We ran PBE on Pb$_5$S$_4$Te [C2/m] and found that its cell parameter a is 14.31 Å, its lattice constant b is 4.320 Å, its cell length c is 10.63 Å, its D$_{calc}$ is 7.500 g/cm^3, its ⟨d$_{NN}$⟩ is 2.989 Å and its interaxial angle β in the conventional cell is 119.5 deg.

When P substituting for As in Al2AsSb [P3m1] (1 in 9) is calculated with PBEsol, the cell parameter a is 4.170 Å, the cell length c is 6.870 Å, the mean distance between the dopant and its 4 nearest neighbours is 2.437 Å and the ΔV$_{atom}$/V$_{atom}$ is -0.625 %.

When CoNiAg$_2$Cu$_4$ [P4/nmm] is calculated with r²SCAN, the near-Fermi-level density of states (DOS, window half-width ≈ 0.4 eV) is 0.425 states/eV per atom, the spin polarization ratio near the Fermi energy is -19.04 % and the maximum site-projected spin moment is 1.881 μ_B.

When SrPbHfTiO6 [I-4] is calculated with SevenNet-0+D3(BJ) (machine-learned potential), the E$_{form}$ is -2.96 eV per atom.

We ran PET-OMAD-S (machine-learned potential) on Bi$_4$Sb$_3$As [R3m] and found that its elastic stiffness constant C$_{44}$ is 25.90 GPa, its ω$_{max}$(Γ) of the simulation cell is 138.9 cm⁻¹ and its BiSb–BiAs mixing energy (R3m endmembers as reference) is 13.09 meV/atom.

When rocksalt yttrium(III) nitride (1 1 0) (film 8.6 angstroms in thickness) is calculated with LDA (remark: doubtful: it includes the strain energy of another functional's geometry), the specific surface energy is 2.69 J/m².

We ran HSE06 on MgS$_2$ [R$\bar{3}$m] and found that its calculated E$_g$ is 2.08 eV.

We ran r²SCAN on the point defect $\mathrm{H_{i}}$[0] in Ti$_2$CN [Pmmn] (32-atom supercell, referenced to the pure elements) and found that its E$_{form}$ is 1.57 eV.

We ran PBE on the (11-20) surface of Ti2InC [P63/mmc] (7.8 Å film) and found that its work function φ is 3.02 eV.

When C40 chromium disilicide (0001) (film 6.4 angstroms in thickness) is calculated with PBE (remark: doubtful), the ⟨d$_{NN}$⟩ is 2.417 Å, the separation of the film's two opposite outermost atomic planes is 4.351 Å and the separation of the closest pair of atoms is 2.344 Å.

When a neutral O vacancy in PbSb2O6-type SrSb2O6 [P-31m] (27-atom cell) is calculated with PBEsol, the greatest distance moved by any host atom is 0.176 Å.

We ran PBE on VMnN (1 1 0) [I4$_1$md] (film 5.6 angstroms in thickness) and found that its work function φ is 3.81 eV.

We ran r2SCAN+D3(BJ) on α-cristobalite-like carbon dioxide (0 0 1) (film 4.2 angstroms in thickness) and found that its specific surface energy is -0.51 J/m².

When TaMn$_2$Al (1 1 0) [Fm$\bar{3}$m] (film 4.2 angstroms in thickness) is calculated with PBEsol, the ⟨d$_{NN}$⟩ is 2.443 Å, the separation of the film's two opposite outermost atomic planes is 2.476 Å and the separation of the closest pair of atoms is 2.411 Å.

We ran r²SCAN on the (010) surface of MoGe2 [Pnma] (6.9 Å film) and found that its near-Fermi-level density of states (DOS, window half-width ≈ 0.2 eV) is 0.396 states/eV per atom.

We ran GFN1-xTB (tight binding) on ZrGeSi$_4$N$_8$ [Pm] and found that its VRH shear modulus G is 48.79 GPa, its E$_{VRH}$ is 129.7 GPa, its ω$_{max}$(Γ) of the simulation cell is 996.0 cm⁻¹, its Hill-averaged Poisson ratio is 0.329, its longitudinal acoustic velocity (polycrystalline average) is 7.049 km/s and its v$_t$ (polycrystal) is 3.561 km/s.